DFT results

Calculations on cubic Co$_{4}$AgSe$_{8}$ (F$\bar{4}$3m, No. 216) with r²SCAN yield a reflectance (450 nm) of 44 %, a reflectance (550 nm) of 43 %, a reflectance (633 nm) of 42 % and a reflectance (650 nm) of 41 %.
Calculations on tetragonal PtPd$_{2}$Rh (P4/mmm, No. 123) with r²SCAN yield a reflectance (450 nm) of 70 %, a reflectance (550 nm) of 74 %, a reflectance (633 nm) of 76 % and a reflectance (650 nm) of 76 %.
Calculations on hexagonal GaTa$_{4}$C$_{2}$S (P$\bar{6}$m2, No. 187) with r²SCAN yield a reflectance (450 nm) of 47 %, a reflectance (550 nm) of 48 %, a reflectance (633 nm) of 62 % and a reflectance (650 nm) of 63 %.
Calculations on monoclinic Sc$_{3}$Mg$_{4}$S$_{8}$ (C2/m, No. 12) with r²SCAN yield a reflectance (450 nm) of 21 %, a reflectance (550 nm) of 17 %, a reflectance (633 nm) of 15 % and a reflectance (650 nm) of 15 %.
With r²SCAN, we obtain for HfNi2Zn (Fm-3m) a reflectance (450 nm) of 34 %, a reflectance (550 nm) of 51 %, a reflectance (633 nm) of 44 % and a reflectance (650 nm) of 42 %.
Calculations on Ta2VB2 (P4/mbm) with r²SCAN yield a reflectance (450 nm) of 48 %, a reflectance (550 nm) of 52 %, a reflectance (633 nm) of 53 % and a reflectance (650 nm) of 53 %.
With r²SCAN, we obtain for La2NiAl7 (I41md) a reflectance (450 nm) of 57 %, a reflectance (550 nm) of 57 %, a reflectance (633 nm) of 59 % and a reflectance (650 nm) of 59 %.
Calculations on Ba2Sc2Bi2As (I4/mmm) with r²SCAN+rVV10 yield a reflectance (450 nm) of 41 %, a reflectance (550 nm) of 39 %, a reflectance (633 nm) of 40 % and a reflectance (650 nm) of 39 %.
Calculations on rhombohedral GaZnIr$_{2}$Sc$_{4}$ (R$\bar{3}$m, No. 166) with r²SCAN yield a reflectance (450 nm) of 37 %, a reflectance (550 nm) of 31 %, a reflectance (633 nm) of 41 % and a reflectance (650 nm) of 44 %.
With r²SCAN, we obtain for YIrGa4Al (P4/mmm) a reflectance (450 nm) of 47 %, a reflectance (550 nm) of 56 %, a reflectance (633 nm) of 57 % and a reflectance (650 nm) of 57 %.
With r²SCAN, we obtain for tetragonal InCdBa$_{4}$ (P4/mmm, No. 123) a reflectance (450 nm) of 41 %, a reflectance (550 nm) of 51 %, a reflectance (633 nm) of 57 % and a reflectance (650 nm) of 58 %.
With r²SCAN, we obtain for orthorhombic Sn$_{2}$InAg$_{3}$ (Cmcm, No. 63) a reflectance (450 nm) of 74 %, a reflectance (550 nm) of 76 %, a reflectance (633 nm) of 77 % and a reflectance (650 nm) of 78 %.
Calculations on orthorhombic RhLaC$_{2}$ (Amm2, No. 38) with r²SCAN yield a reflectance (450 nm) of 40 %, a reflectance (550 nm) of 46 %, a reflectance (633 nm) of 47 % and a reflectance (650 nm) of 47 %.
With r²SCAN, we obtain for monoclinic PdRhGe$_{2}$ (P2$_{1}$/m, No. 11) a reflectance (450 nm) of 49 %, a reflectance (550 nm) of 51 %, a reflectance (633 nm) of 50 % and a reflectance (650 nm) of 50 %.
With r²SCAN, we obtain for orthorhombic TiGe (Cmcm, No. 63) a reflectance (450 nm) of 40 %, a reflectance (550 nm) of 46 %, a reflectance (633 nm) of 53 % and a reflectance (650 nm) of 54 %.
With r²SCAN, we obtain for monoclinic GaIn$_{2}$Ag$_{2}$ (C2/m, No. 12) a reflectance (450 nm) of 80 %, a reflectance (550 nm) of 81 %, a reflectance (633 nm) of 80 % and a reflectance (650 nm) of 80 %.
Calculations on Ta2RuPt6 (C2/m) with r²SCAN yield a reflectance (450 nm) of 56 %, a reflectance (550 nm) of 56 %, a reflectance (633 nm) of 60 % and a reflectance (650 nm) of 61 %.
Calculations on Mg3Au2 (I4/mmm) with r²SCAN yield a reflectance (450 nm) of 83 %, a reflectance (550 nm) of 80 %, a reflectance (633 nm) of 80 % and a reflectance (650 nm) of 80 %.
Calculations on ThCoC2 (Amm2) with r²SCAN yield a reflectance (450 nm) of 43 %, a reflectance (550 nm) of 45 %, a reflectance (633 nm) of 45 % and a reflectance (650 nm) of 44 %.
With r²SCAN, we obtain for orthorhombic Ga$_{3}$Ag$_{2}$Sc$_{2}$ (Cmcm, No. 63) a reflectance (450 nm) of 41 %, a reflectance (550 nm) of 54 %, a reflectance (633 nm) of 55 % and a reflectance (650 nm) of 55 %.
Calculations on cubic AuNi$_{4}$Lu (F$\bar{4}$3m, No. 216) with r²SCAN yield a reflectance (450 nm) of 59 %, a reflectance (550 nm) of 64 %, a reflectance (633 nm) of 67 % and a reflectance (650 nm) of 67 %.
Calculations on cubic InAuCuZr (F$\bar{4}$3m, No. 216) with r²SCAN yield a reflectance (450 nm) of 48 %, a reflectance (550 nm) of 48 %, a reflectance (633 nm) of 45 % and a reflectance (650 nm) of 47 %.
With r²SCAN, we obtain for Y5ScAg6 (Cmmm) a reflectance (450 nm) of 35 %, a reflectance (550 nm) of 38 %, a reflectance (633 nm) of 52 % and a reflectance (650 nm) of 54 %.
With r²SCAN, we obtain for hexagonal Zn$_{3}$Au$_{2}$NiSc$_{3}$ (P$\bar{6}$2m, No. 189) a reflectance (450 nm) of 53 %, a reflectance (550 nm) of 59 %, a reflectance (633 nm) of 62 % and a reflectance (650 nm) of 62 %.
With r²SCAN, we obtain for tetragonal Al$_{2}$ZnAuCa (I4mm, No. 107) a reflectance (450 nm) of 58 %, a reflectance (550 nm) of 61 %, a reflectance (633 nm) of 60 % and a reflectance (650 nm) of 60 %.
With r²SCAN, we obtain for HfRu6Ga5 (Cmmm) a reflectance (450 nm) of 44 %, a reflectance (550 nm) of 41 %, a reflectance (633 nm) of 35 % and a reflectance (650 nm) of 34 %.
Calculations on cubic SnIrMg (F$\bar{4}$3m, No. 216) with r²SCAN yield a reflectance (450 nm) of 55 %, a reflectance (550 nm) of 59 %, a reflectance (633 nm) of 64 % and a reflectance (650 nm) of 65 %.
With r²SCAN, we obtain for tetragonal Au$_{4}$ZrSc$_{5}$ (P4/mmm, No. 123) a reflectance (450 nm) of 34 %, a reflectance (550 nm) of 43 %, a reflectance (633 nm) of 53 % and a reflectance (650 nm) of 55 %.
Calculations on tetragonal AgPt$_{6}$Fe (P4/mmm, No. 123) with r²SCAN yield a reflectance (450 nm) of 69 %, a reflectance (550 nm) of 71 %, a reflectance (633 nm) of 72 % and a reflectance (650 nm) of 72 %.
With r²SCAN, we obtain for tetragonal SnGa$_{5}$In$_{4}$ (P4/nmm, No. 129) a reflectance (450 nm) of 81 %, a reflectance (550 nm) of 82 %, a reflectance (633 nm) of 83 % and a reflectance (650 nm) of 83 %.
With r²SCAN, we obtain for trigonal Al$_{2}$Hf$_{4}$CN (P$\bar{3}$m1, No. 164) a reflectance (450 nm) of 47 %, a reflectance (550 nm) of 45 %, a reflectance (633 nm) of 45 % and a reflectance (650 nm) of 45 %.
With r²SCAN, we obtain for tetragonal FeTa$_{3}$ (P4/mmm, No. 123) a reflectance (450 nm) of 52 %, a reflectance (550 nm) of 55 %, a reflectance (633 nm) of 60 % and a reflectance (650 nm) of 61 %.